HCOO adsorbed on the Mo(110) surface with 2.3 preadsorbed EtCp ligands per nm², 1.75 nm² cell by rev-vdW-DF2 -> shortest bond from adsorbate O to surface Mo 2.15 Å, shortest bond from adsorbate C to surface Mo 2.25 Å, O-C bond length within the adsorbate 1.37 Å, C-H bond length within the adsorbate 1.10 Å